Simulation summary

Q: What does GAM give for the (100) surface of Ca3Ga2Ge2 (Immm) (10.1 Å film)?
A: The work function is 3.53 eV.

Q: What does HSE06 give for Ti5In2Sb (100) (I4/mmm) (4.1 Å thick)?
A: The work function is 4.09 eV.

Q: What does PBEsol give for TaSnSe2 (11-20) (P-6m2) (6.8 Å thick)?
A: The work function is 4.36 eV.

Q: What does r2SCAN give for a neutral Hf antisite on the Te site (next to 1 Hf and 2 Zr) in a sheet of HfZrS2Te2 (periodic cell with 36 atoms) (remark: doubtful)?
A: The work function is 4.55 eV.

Task: estimate the PBEsol result for Ba2Sc2Sb2P (100) (I4/mmm) (4.9 Å thick).
Answer: work function 2.38 eV

Q: What does r²SCAN+SOC give for SrRuSi3 (100) (I4mm) (6.3 Å thick)?
A: The work function is 3.67 eV.

Q: What does HSE06 give for Sc4AgIn2Ga (10-10) (R-3m) (4.2 Å thick)?
A: The work function is 3.66 eV.

Q: What does r2SCAN give for a (10-10) thin film of Zr6CO2 (with a thickness of about 15 Å, orientation given in the ordered crystal's own axes)?
A: The work function is 3.08 eV.